Calculated properties

formula; space group; method; volume [Å³ per atom]
LiAlGe2Si5As2; P3m1; r2SCAN; 21.3
NaLi3Ag2Sb2; P-4m2; r²SCAN+rVV10; 18.8